First-principles data

| Formula | System | Method | Remark | dTS(B–Cl), reacting atoms [angstrom] | dTS(Mo–O), reacting atoms [angstrom] | dTS(B–O), reacting atoms [angstrom] | dTS(Mo–Cl), reacting atoms [angstrom] |
|---|---|---|---|---|---|---|---|
| amorphous Al2O3 with 7.2×10¹⁴ OH/cm² | reaction O-[C6H12BO2]* + MoCl5 → O-MoCl4* + [C6H12BO2]Cl at a full inhibitor layer of pinacolborane (bound by HBpin + H* → BC6H12O2* + H2; 2.7 per nm²), less one molecule per cell,, 1.11 nm² periodic slab model | r²SCAN+rVV10 | an unconfirmed saddle; one patch of a glass that a learned potential made; the slab has a lower form | 1.79 | 1.80 | 2.01 | 3.91 |